Simulation summary

At the DFT (PBEsol) level, FeRu3 [Pm-3m] (remark: doubtful) shows a net magnetic moment of 0.23 μB/atom.
At the DFT (PBEsol) level, a (1 1 0) slab of CuAgTi2 [P4mm] (slab thickness = 6.7 Å) shows a surface energy of 1.95 J/m2.
At the WC level, PdIr2 [I4/mmm] (biaxially strained by -0.8% in the (001) plane) (remark: doubtful: the average over energy may be far from the value at the Fermi level itself, and can even change the other way) shows a density of states within about 0.4 eV of the Fermi level of 1.166 states/eV per atom.
At the DFT (PBEsol) level, AlBPN [I212121] shows a static dielectric constant of 19.4.
According to BLYP, the (110) surface of Ru2CoPtAl4 [P4/mmm] (10.5 Å film) has a work function of 4.47 eV.
According to hybrid DFT (HSE06), GeSe2 [Fdd2] has a calculated band gap of 2.41 eV. As measured, GeSe2 (amorphous) has an optical gap of 2.24 eV (298 K, approximate).
According to DFT (PBEsol), Pb substituting for Al in ordered AlSb0.5As0.5 [P-4m2] (1 of 16 replaced) (remark: doubtful: it includes the strain energy of another functional's geometry) has a substitution energy of 1.48 eV.
According to DFT (PBEsol), RhF3 [R-3c] has a lattice constant a of 4.879 Å and a lattice constant c of 13.58 Å. Experiment gives RhF3 (R-3c) a = 4.874, c = 13.579 Å (VF3 type).
At the DFT (r2SCAN) level, a neutral N vacancy (next to 2 Nb and 4 Ti) in NbTiCN [P-1] (32-atom supercell) shows a mean outward shift of the defect site's first shell of neighbours of 0.075 Å and a largest shift of a host atom of 0.093 Å.
According to DFT (PBEsol), a (11-20) slab of B4 MgO (slab thickness = 5.0 Å) has an electron affinity of 2.63 eV. In the lab, MgO (Fm-3m) shows an electron affinity of 1.2 eV.
At the hybrid DFT (HSE06) level, a (0 1 0) slab of AlIn2P2Sb [Imm2] (slab thickness = 10.7 Å) shows an ionization energy of 5.00 eV.
According to PET-OMAD-S+D3(BJ) (machine-learned potential), a (1 1 0) slab of CaBrCl [P2/m] (slab thickness = 3.5 Å) has a surface energy of 0.43 J/m2.